Calculated properties

compound; case; functional; remark; result
N_O-H complex near the a-Al2O3/a-InGaZn4O7 interface; 2.2 Å into the amorphous InGaZn4O7 from interface 1; HISS; "one site in one model; a metastable level in HSE06; the glass itself may hold the carrier; the passivant doesn't stay bonded at the defect; its depth differs with its charge; the same calculation in HSE06 missed its lab check"; transition level above valence band of amorphous InGaZn4O7 (+2/+1) 0.91 eV
Zn replacing Hf near the interface of an amorphous HfO2 layer on amorphous InGaZn4O7; 1.0 Å into the amorphous HfO2 from interface 2, at a site bonded to 7 O; r²SCAN; "one site in one model; a metastable level in HSE06; involves a charge at which the stack's own anions bond to each other; the same calculation in HSE06 missed its lab check"; transition level above valence band of amorphous InGaZn4O7 (0/-1) 1.06 eV